Calculated properties

SnPb$_3$S$_4$ in No. 221 was studied in GGA-PBEsol, where its lowest optical phonon at the zone centre (negative if imaginary) equals -84.56 cm⁻¹.

HfZrO4 in Pc (+1% biaxial strain in the (001) plane) was studied in GGA-PBEsol, where its volume equals 11.2 Å³ per atom.

ordered Ba$_{0.5}$Ca$_{0.5}$TiO$_3$ in No. 99 was studied in revTPSS (remark: doubtful: it includes the strain energy of another functional's geometry), where its energy of formation equals -3.12 eV per atom.

Within PET-OMat-S (machine-learned potential), Mo$_2$CuAl in No. 123 is found to have an energy of formation of -0.01 eV per atom.

ordered Cd$_{0.5}$Hg$_{0.5}$Te in No. 160 was studied in Stillinger-Weber (force field), where its volume equals 33.8 Å³ per atom.

Within HSE06@PBE, zinc-blende AlAs in F-43m (-3% biaxial strain in the (001) plane, other dimensions held) is found to have a computed band gap of 1.89 eV. In the lab, unstrained AlAs (cubic, F-43m) shows a band gap of 2.16 eV (indirect).

ordered Sn$_{0.25}$Ge$_{0.75}$Cl$_2$ in No. 187 was studied in rev-vdW-DF2, where its volume equals 28.5 Å³ per atom.

ordered CoNiSi$_{0.5}$Ge$_{0.5}$ in No. 6 was studied in r²SCAN, where its net moment equals 0.38 μB per atom.

Within PET-MAD-S 1.6 (machine-learned potential), ordered Ga$_{0.25}$Al$_{0.75}$As in No. 164 (ε$_{biax}$ = -3.6% in the (11$\bar{2}$0) plane) is found to have a volume of 17.9 Å³ per atom.

Ga$_4$B$_3$P$_7$ in No. 8 was studied in DFT-LDA (remark: doubtful: it includes the strain energy of another functional's geometry), where its energy of formation equals -0.24 eV per atom.

SnSi$_2$Ge$_3$ in No. 21 (ε$_{biax}$ = +1% in the (001) plane) was studied in PET-OMat-S (machine-learned potential), where its volume equals 24.6 Å³ per atom.

Fe$_3$PtNi$_3$ in No. 160 was studied in EAM (force field), where its elastic constant C44 equals 44.75 GPa, its Poisson's ratio (Hill average) equals 0.354, its longitudinal speed of sound in a polycrystal equals 4.423 km/s, its transverse speed of sound in a polycrystal equals 2.103 km/s and its elastic Debye temperature equals 310.3 K.